First-principles data

r²SCAN predicts that a substitutional fluorine impurity (F_O) in an amorphous oxide of In and Zn in the atomic ratio 5:1 (relative to half a molecule each of F2 and O2, electron chemical potential at the CBM, O site originally bonded to In at 2.09, 2.10 and 2.16 Å) (remark: a learned potential made the glass; not checked against measurements; one site in one model; may include the glass's own relaxation; the ion has left its site, so it's more like an interstitial near a neutral vacancy; in a larger cell the conduction band may take its electrons) has an energy of formation for charge state -1 of 1.00 eV.
HISS predicts that one F atom replacing one O atom in amorphous In-Ga-Zn oxide (In:Ga:Zn atomic ratio 1:2:1) (O site originally coordinated by Ga (1.86 Å) and two In (2.06, 2.16 Å), E_F at the CBM, referenced to ½F2 and ½O2) (remark: a learned potential made the glass; not checked against measurements; one site in one model; may include the glass's own relaxation; the ion has left its site, so it's more like an interstitial near a neutral vacancy) has an energy of formation for charge state -1 of -0.20 eV.
optB88-vdW//rev-vdW-DF2 predicts that Si(CH3)2 on the (110) surface of tungsten (remark: the same calculation in rev-vdW-DF2 missed its lab check) has a formation energy relative to CH4(g), SiH4(g) and H2(g) of -0.67 eV.
r²SCAN gives low-density amorphous InGaZnO4 (5.24 g/cm³) with one O atom replaced by F (O site originally coordinated by Ga (1.87 Å) and two In (2.11, 2.15 Å), E_F at the CBM, referenced to ½F2 and ½O2) (remark: a learned potential made the glass; not checked against measurements; one site in one model) an energy of formation for charge state +1 of -0.74 eV.
DD-PBE0 predicts that one N atom replacing one O atom in amorphous In-Ga-Zn oxide (In:Ga:Zn atomic ratio 1:1:4) (O site originally coordinated by Ga (1.82 Å) and two Zn (1.89, 1.92 Å), E_F at the CBM, referenced to ½N2 and ½O2) (remark: a learned potential made the glass; not checked against measurements, and a related check on crystals missed; one site in one model) has an energy of formation for charge state +1 of 6.57 eV and an energy of formation for charge state -1 of 4.17 eV.
rev-vdW-DF2 gives CCCHCHCHCHCO on the (111) surface of copper (remark: this method missed its lab check) a formation energy relative to CH4(g), H2O(g) and H2(g) of 10.72 eV.
rev-vdW-DF2 gives SiHN(CH3)2/t-WSi2(112) (Si-terminated) (remark: this method missed its lab check; the surface itself rearranges) a ΔE_f [CH4(g)/NH3(g)/SiH4(g)/H2(g) reference] of 0.27 eV.
optB88-vdW//rev-vdW-DF2 predicts that SiClOH adsorbed on Si-terminated Mo3Si(110) (remark: the same calculation in rev-vdW-DF2 missed its lab check) has a ΔE_f [H2O(g)/SiH4(g)/HCl(g)/H2(g) reference] of -2.52 eV.
r²SCAN+rVV10//rev-vdW-DF2 predicts that PH2 adsorbed on Co/Si-terminated CoSi(100) (remark: the same calculation in rev-vdW-DF2 missed its lab check; the slab's lower magnetic state isn't used) has a ΔE_f [PH3(g)/H2(g) reference] of -1.41 eV.
optB88-vdW//rev-vdW-DF2 predicts that Hf(HBr)(NH2)Br on the Hf/N-terminated (100) surface of HfN (remark: the same calculation in rev-vdW-DF2 missed its lab check; the program warned about an electronic state) has an E_f (vs. Hf(s), HBr(g), NH3(g), H2(g)) of -4.16 eV.
RPBE//rev-vdW-DF2 predicts that CH2C(CH2)NH adsorbed at the Ni-terminated (100) face of δ-Ni2Si, with axes b < a < c (remark: the same calculation in rev-vdW-DF2 missed its lab check) has a formation energy relative to CH4(g), NH3(g) and H2(g) of 4.04 eV.
HISS gives hydrogen interstitial near the heterointerface of an amorphous Hf0.5Zr0.5O2 film on amorphous SiO2 (depth of 4.5 Å in amorphous Hf0.5Zr0.5O2 from interface 1, 1 O neighbor(s) in charge state +2, 1 Hf and 1 Zr neighbor(s) in charge state -2, E_F = E_VBM of a-Hf0.5Zr0.5O2, referenced to molecular H2) (remark: one site in one model; its depth differs with its charge; not checked against measurements) a formation energy for a defect charge of -1 of 4.87 eV.
optB88-vdW//rev-vdW-DF2 predicts that AlCl4 adsorbed on Al-terminated Al3Ti(110) (remark: the same calculation in rev-vdW-DF2 missed its lab check; some starts fell apart, so it may be short-lived) has an E_f [reference phases: Al(s), HCl(g), H2(g)] of -6.49 eV.
HSE predicts that a substitutional fluorine impurity (F_O) in an amorphous oxide of In and Ga in the atomic ratio 2:1 (in place of an O atom that was bonded to Ga at 1.86 and 1.94 Å and In at 2.26 Å, Fermi level at the bottom of the conduction band, with 1/2 F2 and 1/2 O2 as references) (remark: a learned potential made the glass; not checked against measurements; one site in one model; includes a lasting rearrangement of the glass) has an energy of formation for charge state -1 of 1.46 eV.
DD-PBE0 gives a substitutional fluorine impurity (F_O) in an amorphous oxide of In and Zn in the atomic ratio 1:3 (at an O site with original Zn–O bonds of 1.92 and 2.15 Å and In–O bonds of 2.17 and 2.43 Å, E_F at the CBM, referenced to ½F2 and ½O2) (remark: a learned potential made the glass; not checked against measurements; one site in one model) an energy of formation for charge state +1 of -0.97 eV.
rev-vdW-DF2 gives adsorbed MoO(NH)Cl3 on β-phase Mo2N(001) with a mixed Mo–N termination (remark: this method missed its lab check) a formation energy w.r.t. Mo(s) + HCl(g) + NH3(g) + H2O(g) + H2(g) of -6.22 eV.
RPBE//rev-vdW-DF2 gives CH2CHCH adsorbed on the Si-terminated NiSi2(111) surface (remark: the same calculation in rev-vdW-DF2 missed its lab check) a ΔE_f [CH4(g)/H2(g) reference] of 3.55 eV.
r²SCAN+rVV10//rev-vdW-DF2 predicts that TaCpN(CO) adsorbed on N-terminated ε-TaN(10-11) (remark: the same calculation in rev-vdW-DF2 missed its lab check) has a formation energy w.r.t. Ta(s) + CH4(g) + H2O(g) + NH3(g) + H2(g) of 3.92 eV.
HISS predicts that interstitial O in amorphous In-Ga-Zn oxide (In:Ga:Zn = 3:2:1) (at a site where it rests at charge 0 as a peroxide ion, with O bonded to In at 2.10 Å, In at 2.12 Å, and O bonded to Zn at 2.18 Å, In at 2.21 Å, Fermi level at the conduction band minimum, against ½O2) (remark: a learned potential made the glass; not checked against measurements, and a related check on crystals missed; one site in one model) has an energy of formation for charge state 0 of 0.63 eV and an energy of formation for charge state -2 of -1.63 eV.
r²SCAN+rVV10//rev-vdW-DF2 gives ScHCl2 on the Al/Sc-terminated (111) surface of Al3Sc (remark: the same calculation in rev-vdW-DF2 missed its lab check) an E_f [reference phases: Sc(s), HCl(g), H2(g)] of -5.55 eV.
r²SCAN predicts that F interstitial in 2:2:1 (In:Ga:Zn) amorphous In-Ga-Zn oxide (fluoride site at q = -1, bond lengths F–Zn 2.09 Å, F–In 2.27 and 2.32 Å, Fermi level at the CBM, relative to ½F2) (remark: a learned potential made the glass; not checked against measurements; one site in one model) has an energy of formation for charge state -1 of -3.34 eV.
r²SCAN+rVV10//rev-vdW-DF2 predicts that O* on Ru(0001) with 3.9 pre-adsorbed CO* per nm² (simulation cell of 1.02 nm² in the surface plane) (remark: the same calculation in rev-vdW-DF2 missed its lab check on clean surfaces) has a ΔE_f [H2O(g)/H2(g) reference] of -0.60 eV and a change in E_ads with respect to the pristine surface (positive = less strongly bound) of 0.12 eV.
optB88-vdW//rev-vdW-DF2 gives atomic N adsorbed on Sc/Si-terminated ScSi(010) (axes c < a < b) (remark: the same calculation in rev-vdW-DF2 missed its lab check) a ΔE_f [NH3(g)/H2(g) reference] of -0.15 eV.
rev-vdW-DF2 gives CH3CH2CH/t-MoSi2(112) (Si-terminated) (remark: this method missed its lab check) a ΔE_f [CH4(g)/H2(g) reference] of 1.70 eV.
rev-vdW-DF2 predicts that Al(CH3)3I adsorbed on Mo(110) (remark: this method missed its lab check; an adsorbate has partly split; a pose with a barely broken bond is lower; some starts fell apart, so it may be short-lived) has an E_f (vs. Al(s), CH4(g), HI(g), H2(g)) of -1.26 eV.
RPBE//rev-vdW-DF2 gives CCHCHCHCCHCHC on Rh(111) with 4.0 preadsorbed N atoms per nm² (simulation cell of 1.01 nm² in the surface plane) (remark: the same calculation in rev-vdW-DF2 missed its lab check on clean surfaces; the layer rearranges into a higher form than its reference, and a lower one may exist) a ΔE_f [CH4(g)/H2(g) reference] of 11.44 eV and a change in E_ads with respect to the pristine surface (positive = less strongly bound) of 1.01 eV.
HISS predicts that one added water molecule (whole or as two hydroxyls) in amorphous Ga-Zn oxide (Ga:Zn = 2:1) (at a site beside a void where it rests at charge 0 as two hydroxyls, with O bonded to Zn at 2.03 Å, Zn at 2.10 Å, Zn at 2.11 Å, and O bonded to Ga at 1.88 Å, Zn at 2.09 Å, Fermi level at the conduction band minimum, against water vapour) (remark: a learned potential made the glass; not checked against measurements, and a related check on crystals missed; without dispersion; one site in one model) has an energy of formation for charge state 0 of -0.57 eV.
optB88-vdW//rev-vdW-DF2 gives CH3CNCH3* on Si-terminated IrSi(011) (setting with b < a < c) (remark: the same calculation in rev-vdW-DF2 missed its lab check) a formation energy relative to CH4(g), NH3(g) and H2(g) of 1.75 eV.
RPBE//rev-vdW-DF2 predicts that CH2C on the Al/Ir-terminated (110) surface of IrAl (remark: the same calculation in rev-vdW-DF2 missed its lab check) has a ΔE_f [CH4(g)/H2(g) reference] of 2.93 eV.
DD-PBE0 gives an interstitial H2 molecule in amorphous In-Ga-Zn oxide (In:Ga:Zn = 1:3:2) (mean for sites next to voids, Fermi energy at the conduction band edge, with respect to gaseous H2) (remark: a learned potential made the glass; not checked against measurements) a ΔE_f of undissociated H2 in the 0 charge state of 0.22 eV.
HSE predicts that O_i in a-Ga2O3 (site relaxing to a peroxide at q = 0, d(O–Ga) = 1.92, 2.08 Å on the first O and 1.89, 2.10 Å on the second, E_F = E_CBM, μ_O = ½E(O2)) (remark: a learned potential made the glass; not checked against measurements, and a related check on crystals missed; a single hole may be bound too weakly; one site in one model) has an energy of formation for charge state -1 of -0.07 eV.
r²SCAN predicts that interstitial H near the interface of amorphous Al2O3 on amorphous SiO2 (5.1 Å into the amorphous SiO2 from interface 1, bonded to 1 O at charge +1, bonded to 1 Si at charge -1, Fermi level at the VBM of amorphous Al2O3, against H2 molecules) (remark: one site in one model; its depth differs with its charge; not checked against measurements) has a formation energy for a defect charge of +1 of -1.82 eV and a formation energy for a defect charge of -1 of 3.85 eV.